DFT results

double perovskite MgBa2TeO6 by SevenNet-l3i5 (machine-learned potential) → volume per atom 14.0 Å^3/atom
SnTe (tin monotelluride) in Cmcm, no. 63 by optB88-vdW → calculated direct band gap 0.658 eV [experiment: SnTe (NaCl type, Fm-3m): band gap 0.18 eV (at L)]
In2NSb in Cm by DFT (PBE) → volume per atom 25.0 Å^3/atom
2H-aluminium phosphide by DFT (PBEsol) → Debye temperature from elastic wave velocities 525.3 K [experiment: AlP (F-43m): Debye temperature 687 K (300 K)]